Calculated properties

Within PBEsol+D3(BJ), Cd$_{2}$RbCsSbAs (space group Imm2, no. 44) is found to have a calculated band gap of 0.00 eV.
Ga$_{2}$In$_{3}$AsSb$_{4}$ (space group Cm, no. 8) was studied in hybrid DFT (HSE06), where its calculated band gap equals 0.31 eV.